chalcopyrite ZnSnN₂ (space group I4̄2d, #122) (external pressure of 5 GPa) was studied in GW (G₀W₀@r2SCAN), where its theoretical energy band gap equals 1.07 eV. Within DFT (r2SCAN), Ba2SrLa4O9 (space group R3) is found to have a total (electronic + ionic) dielectric constant of 32.0. LuNi₄In (space group F4̄3m, #216) was studied in hybrid DFT (HSE06), where its density of states within about 0.2 eV of the Fermi energy equals 0.529 states/eV per atom. half-Heusler LiMgP was studied in RPA@r2SCAN, where its heat of formation equals -0.93 eV per atom. Within SCAN, Pb4SeS2Te (space group Pmmm) (remark: doubtful: it includes the strain energy of another functional's geometry) is found to have a heat of formation of -0.48 eV per atom. Within hybrid DFT (HSE06), Ba₃Lu₂O₇ (space group I4/mmm, #139) is found to have a theoretical energy band gap of 0.00 eV. TaNbCN (space group P6̄m2, #187) was studied in DFT-PBEsol (remark: without LO-TO splitting), where its ω_max(Γ) equals 693 cm^-1. Within DFT-PBEsol, KCaI₂Br (space group Cmcm, #63) is found to have an average high-frequency dielectric constant of 3.554 and a static refractive index n(0) averaged over directions of 1.885.